DFT results

Li2Zn2AsP (Cm) by MACE-MPA-0+D3(BJ) (machine-learned potential) -> aggregate shear-wave velocity V$_S$ 2.662 km s⁻¹, Debye temperature from elastic constants 356.0 K
Y4Zr2CN5 (C2/m) by PET-OMat-S (machine-learned potential) -> aggregate shear-wave velocity V$_S$ 4.509 km s⁻¹, Debye temperature from elastic constants 615.5 K
TaMoRhPt (Pmmm, no. 47) by HSE -> aggregate shear-wave velocity V$_S$ 3.132 km s⁻¹, Debye temperature from elastic constants 419.6 K
TaPt (Cmcm, no. 63) by GGA-PBEsol -> aggregate shear-wave velocity V$_S$ 1.811 km s⁻¹, Debye temperature from elastic constants 240.2 K
ZrFeCo$_4$ (F-43m, no. 216) by GGA-PBEsol -> aggregate shear-wave velocity V$_S$ 3.139 km s⁻¹, Debye temperature from elastic constants 453.9 K
SrPb$_4$Se$_4$S (Immm, no. 71) by MACE-MPA-0 (machine-learned potential) -> aggregate shear-wave velocity V$_S$ 1.795 km s⁻¹, Debye temperature from elastic constants 192.0 K
Zr$_4$Fe$_2$Pt$_2$Bi$_3$Sb (C2, no. 5) by GGA-PBEsol -> aggregate shear-wave velocity V$_S$ 2.355 km s⁻¹, Debye temperature from elastic constants 285.9 K
Ti$_4$Al$_3$Ag (I4/mmm, no. 139) by PET-OMAD-S (machine-learned potential) -> aggregate shear-wave velocity V$_S$ 3.303 km s⁻¹, Debye temperature from elastic constants 436.1 K
AgAlTeSe (I2$_1$2$_1$2$_1$, no. 24) by PET-MAD-S 1.6+D3(BJ) (machine-learned potential) -> aggregate shear-wave velocity V$_S$ 1.698 km s⁻¹, Debye temperature from elastic constants 189.8 K
LuInSi$_2$O$_7$ (C2, no. 5) by GGA-PBEsol -> aggregate shear-wave velocity V$_S$ 3.342 km s⁻¹, Debye temperature from elastic constants 483.2 K
HfTaAl$_2$ (Cmmm, no. 65) by GGA-PBEsol -> aggregate shear-wave velocity V$_S$ 2.645 km s⁻¹, Debye temperature from elastic constants 340.0 K
Sc$_2$PS (P4/mmm, no. 123) by PET-OMAD-S (machine-learned potential) -> aggregate shear-wave velocity V$_S$ 4.210 km s⁻¹, Debye temperature from elastic constants 535.1 K
Ba$_2$SrSnO (P4/mmm, no. 123) by r²SCAN -> aggregate shear-wave velocity V$_S$ 2.381 km s⁻¹, Debye temperature from elastic constants 249.4 K
Ge$_3$C (C2/m, no. 12) by GGA-PBEsol -> aggregate shear-wave velocity V$_S$ 3.563 km s⁻¹, Debye temperature from elastic constants 457.4 K
ordered Al$_{0.75}$In$_{0.25}$P$_{0.5}$As$_{0.5}$ (Pmm2, no. 25) by r²SCAN -> aggregate shear-wave velocity V$_S$ 3.422 km s⁻¹, Debye temperature from elastic constants 399.2 K
Mg$_2$ZrO$_4$ (Pbam, no. 55) by GGA-PBEsol -> aggregate shear-wave velocity V$_S$ 4.277 km s⁻¹, Debye temperature from elastic constants 629.2 K